Computed values

With r²SCAN+rVV10, we obtain for the band of the O-H stretch of weakly hydrogen-bonded OH bonded to Hf and Si (one mode per cell) at the reacting site after the step B-O-H* + Hf(NMe2)4 → B-O-Hf(NMe2)3* + HNMe2 (earlier: BCl3 binds at O-H and loses Cl as HCl, then H2O replaces the grafted group's Cl with OH, releasing HCl (twice)) on α-cristobalite SiO2(101) surface with 4.9 single silanol groups per nm² (cell area 1.6 nm²) (remark: the product may have lower forms) a mean bond distance of the stretching bonds of 0.974 Å, a bond-projected interatomic force constant in Cartesian coordinates of 43.8 eV/Å² and a hydrogen-to-nitrogen distance in the hydrogen bond of 2.28 Å.